Simulation summary

LDA gives Zr₃SSe₅ (space group P3m1, trigonal) (+2% biaxial strain parallel to (0001)) an energy relative to the unstrained cell of 7.222 meV/atom and a mean in-plane stress, positive in tension of 2.600 GPa.

HISS gives NbAuAl (space group P-6m2) a density of states within about 0.2 eV of the Fermi level of 0.436 states/eV per atom and a mean Fermi velocity of 3.421 10⁵ m/s.

PBEsol predicts that CaIn₂PbBr₆ (space group R3, rhombohedral) has a volume of 35.5 Å³/atom.

HSE06 predicts that AlGa₂Ge (space group P4/mmm, tetragonal) has a formation energy of 0.15 eV/atom.

PET-OMat-S (machine-learned potential) gives HfZr₄TiN₆ (space group P4mm, tetragonal) an elastic constant C44 of 104.8 GPa, a Poisson's ratio (Hill average) of 0.269, a longitudinal speed of sound in a polycrystal of 7.243 km/s, a transverse speed of sound in a polycrystal of 4.071 km/s and an elastic Debye temperature of 593.8 K.

HSE06 predicts that PtCuPS₂ (space group Cmc2₁, orthorhombic) has a theoretical smallest direct gap of 1.343 eV and a hole mass (harmonic mean over directions) of 0.453 m_e.

PBEsol predicts that BaZnBO3F (space group P-6) has a static dielectric constant of 10.9.

PBEsol gives Cu₂CdSnS₂Se₂ (space group Fmm2, orthorhombic) (remark: doubtful: the gap is so narrow that the bands may be crossed or inverted) a theoretical smallest direct gap of 0.029 eV.

r2SCAN+D3(BJ) gives niobium diphosphide (space group C2/m, monoclinic) (-0.5% biaxial strain parallel to (001)) an energy relative to the unstrained cell of 0.786 meV/atom and a mean in-plane stress, positive in tension of -1.621 GPa.

BLYP+D3(BJ) gives GaSF (space group R3m, rhombohedral) a volume of 19.2 Å³/atom.

PBEsol predicts that Zn₂Si (space group Fm-3m, cubic) has a bulk modulus of 83 GPa.

PET-OMAD-S+D3(BJ) (machine-learned potential) gives orthorhombic bismuth metasilicate (space group Cmc2₁, orthorhombic) (uniaxial strain ∥ [100]: -1%) a volume of 13.4 Å³/atom.

LAK predicts that VIrGa (space group P-62m, hexagonal) has a density of states within about 0.2 eV of the Fermi level of 0.467 states/eV per atom.

PBEsol gives Cu₅In (space group R32, rhombohedral) a phonon-limited resistivity at 300 K of 4.3 μΩ cm.

PBEsol gives Pb5Se3Te2 (space group Immm) a formation energy of -0.45 eV/atom.

r²SCAN gives Sc2TeS (space group P63/mmc) (-1.2% biaxial strain in the (0001) plane) a resistivity from phonons at 300 K (in the basal plane) of 27.01 μΩ cm, a resistivity from phonons at 300 K (along c) of 56.88 μΩ cm, an electron-phonon coupling constant λ of 0.153 and an electrons' mean free path at 300 K of 14.10 nm.

PBEsol gives ZnY₂ScN (space group P4/mmm, tetragonal) a formation energy of -0.92 eV/atom.

PET-OMAD-S (machine-learned potential) predicts that Zn₃Ag₃Al₂ (space group P-62m, hexagonal) has a volume of 15.8 Å³/atom.

HSE06 gives LiAlTe2 (space group I-42d) a formation energy of -0.86 eV/atom.

HSE06 gives Pb₃Ge₃Si₂ (space group Pmm2, orthorhombic) (at the lattice parameters of Sn₃Ge₃Si₂) a theoretical band gap of 0.00 eV.

LDA gives strontium orthotitanate (space group Pbam, orthorhombic) a mean electron effective mass of 1.54 m_e.

HSE06 predicts that NbVO5 (space group Ama2) (+3.6% biaxial strain in the (001) plane, other dimensions held) has a theoretical smallest direct gap of 3.318 eV.

rVV10 predicts that ZnAu2F8 (space group C2/m) has a formation energy of -1.47 eV/atom.

rVV10 predicts that SOI₂ (space group P2₁/m, monoclinic) (at the lattice parameters of SOBr₂) has a lowest optical phonon at the zone centre (negative if imaginary) of 36.62 cm⁻¹.